LAK run on Mg₃SiGe (Pmc2₁) (remark: doubtful: it includes the strain energy of another functional's geometry) finished: energy of formation = 0.01 eV per atom
RPA@r2SCAN run on TiNbSi (Ima2) finished: energy of formation = -0.64 eV per atom